Calculated properties

At the harmonic transition-state theory on optB88-vdW//rev-vdW-DF2 level, the reaction Ru(C2H5)(CO)* → Ru(C2H5)* + CO* on Ru(10-15) (remark: the same calculation in rev-vdW-DF2 missed its lab check on barriers) shows a log10 of the forward rate constant in s⁻¹ (200 °C) of 11.5, a log10 of the forward rate constant in s⁻¹ (300 °C) of 11.8, a log10 of the forward rate constant in s⁻¹ (400 °C) of 12.0 and a log10 of the backward rate constant in s⁻¹ (300 °C, per site at unit coverages) of 10.9.

At the HSE06 on r2SCAN geometries level, interstitial H (charge 0; as H on metal; nearest metals Zn at 1.7 Å, Zn at 2.7 Å, Zn at 2.8 Å, Ga at 2.9 Å and Zn at 3.0 Å) in amorphous InGaZnO$_{4}$ (remark: not checked against measurements; a learned potential made the glass; this form is never the stable one in HSE06) shows a standard deviation of the whole ESR pattern from In, Ga and H hyperfine splittings of 19.9 mT, a standard deviation of the whole ESR pattern from In, Ga and H hyperfine splittings (without the nucleus that adds most) of 2.4 mT and a participation ratio of the spin (as a share of a cell of about 170 atoms) of 0.027.

According to LAK on r2SCAN geometries, a Ga atom (bonded to 4 O; 3.14 Å from the defect) at an O vacancy (charge 0; the missing O was bonded to 2 In and 1 Ga; nearest metals In at 1.5 Å, In at 1.6 Å, Ga at 2.9 Å, Ga at 3.1 Å and In at 3.4 Å) in a-In–Ga–Zn–O with cation ratio In:Ga:Zn = 3:1:2 (remark: such values missed their lab check; a learned potential made the glass; it may ionize in a larger cell; includes a lasting rearrangement of the glass) has a quadrupole coupling C_Q of ⁷¹Ga of 10.7 MHz.

At the PBEsol on rescaled r2SCAN geometries level, a free-standing (111) slab, 1.09 nm thick, of ruthenium monosilicide (RuSi) (space group Pm$\bar{3}$m) (13 atomic planes, top and bottom surfaces terminated by silicon) shows a density of states at the Fermi level of 0.184 states/(eV atom).

According to transition-state theory on rev-vdW-DF2//r2SCAN+rVV10, the reaction WF6 → WF5* + F* at a full inhibitor layer of butanethiol (bound by BuSH → C4H9S* + ½ H2; 5.6 per nm²) on bare TiN(100) slab (cell footprint 1.78 nm², gas pressure set to 10 Pa) (remark: not checked against measurements; an unconfirmed saddle; its electronic state is in doubt; other bonds change too; the inhibitors move aside, over an unknown barrier; the reference layer relaxed to a lower form; with estimated vibrations) has a Arrhenius activation energy of the reaction from the adsorbed state (400 °C) of 2.16 eV, a log10 of the rate constant of the reaction from the adsorbed state in s⁻¹ (400 °C) of -5.3 and a log10 of the forward rate per site in s⁻¹, ignoring the reverse reaction (400 °C) of -14.8.

At the r2SCAN+rVV10 level, the reaction Al(CH3)3(g) → Al(CH3)2* + CH3* (dissociative adsorption; Al(CH3)2 goes to the N atom and CH3 to the In atom) at two bonded surface atoms (bare In and bare N) on clean InN(10-10) (1.61 nm² cell) (remark: this method missed its lab check on barriers; no saddle was found; the barrier from the intact adsorbed state is unknown) shows an activation barrier (from the start of the path) of 0.00 eV.

According to RPBE//r2SCAN+rVV10, the etch step SF6(g) → F (on 3 Mo) + SF5 (near the surface, with no covalent bond to it), where the SF5 is held as an anion (SF6 breaking its S-F bond) on monolayer MoS2, with one top S in 16 missing (1.40 nm² cell) (remark: not checked against measurements) has an adsorption energy before reaction (negative if bound) of 0.14 eV and a reaction energy (from the separated reactants to the product) of -0.36 eV.

According to r2SCAN+rVV10, the reaction Ru(tmm)(CO)3 → Ru(tmm)(CO)2* + CO* (Ru(tmm)(CO)3 = tricarbonyl(trimethylenemethane)ruthenium) at a full inhibitor layer of diethyl sulfide (bound by Et2S → C4H9S* + ½ H2; 2.7 per nm²) on bare Cu(111) surface (lateral cell area: 1.48 nm²) (remark: not checked against measurements; the inhibitors move aside, over an unknown barrier) has a reaction energy (from the separated reactants to the adsorbed products) of 0.17 eV.

At the DFT-r2SCAN level, N on O's site in amorphous In-Ga-Zn oxide (In:Ga:Zn = 1:4:1) (at an O site originally bonded to Ga at 1.88 Å, Ga at 1.89 Å, Ga at 2.00 Å) (remark: a learned potential made the glass; not checked against measurements, and a related check on crystals missed; one site in one model; may include the glass's own relaxation; includes a lasting rearrangement of the glass) shows a transition level above valence band (+1/-1) of 0.63 eV.

According to rev-vdW-DF2//r2SCAN+rVV10, tetrakis(dimethylamido)hafnium adsorbed on a full inhibitor layer of 3-hexyne (bound by hexyne → C6H9* + ½ H2; 3.4 per nm²), less one molecule per cell, on bare W(110) surface (lateral cell area: 1.48 nm²) (remark: not checked against measurements) has a molecular adsorption energy (negative if bound) of -0.73 eV.

At the DFT-r2SCAN level, brittle cleavage along a (110) sheet of S solutes occupying Mo lattice sites in molybdenum (Mo) (space group Im$\bar{3}$m) (3.56 S atoms/nm² (1 per 4 primitive surface cells), charge-neutral supercell, cleaved between atomic layers 2.23 Å apart) (remark: not checked against measurements) shows a change in the rigid work of separation per S atom (from the pure crystal's) of -2.26 eV, a peak traction (in rigid separation) of 30.6 GPa and a relative change in the peak traction (from the pure crystal's) of -22.8 %.

At the r2SCAN on r2SCAN+rVV10 geometries level, the adsorbed product of the step N-H* + SiH(NMe2)3 → N-SiH(NMe2)2* + HNMe2 on β-Si3N4(0001) with 6.0 NH2 and 6.0 NH per nm² (coverage 0.67 per nm²) (remark: the product may have lower forms) shows a shift of the vacuum level by the adsorbate (relative to the adsorbate-free surface) of 0.07 eV.